Calculated properties

| compound | space group | case | theory | remark | result |
|---|---|---|---|---|---|
| Os2Al3 | I4/mmm | - | PBEsol + non-self-consistent spin-orbit coupling on rescaled r2SCAN geometries | not checked against measurements | area-normalised bulk conductance in the ballistic limit ([110] direction, 300 K) 0.554 ×10¹⁵ S/m² |
| reaction Ru(cymene)(chd)* → Ru(cyclo[CH2CHCHCHCHCH])(cymene)* + H* on Ru(0001) precovered with 5.0 O per nm² | - | 1.59 nm² cell, chd: 1,3-cyclohexadiene, cymene: p-cymene | RPBE//rev-vdW-DF2 | any barrier to entering the layer is left out | transition-state energy referenced to the vapor-phase reactant 1.65 eV |
| PtAl2 | Fm-3m | V on Al's site | RPBE on r2SCAN geometries | not checked against measurements | V impurity formation energy, referenced to bulk V and bulk Al 1.44 eV |
| a Ge vacancy near the interface of HfO2 on Ge(001) | - | 4.7 Å into the Ge from interface 1, the upper (001) face of Ge against HfO2, at a site bonded to 4 Ge, Fermi level at the VBM of Ge, against Ge | HISS | one site in one model; not converged with the cell's size; not checked against measurements | E_form(q = -1) 3.97 eV; E_form(q = -2) 4.37 eV; E_form(q = -4) 6.60 eV |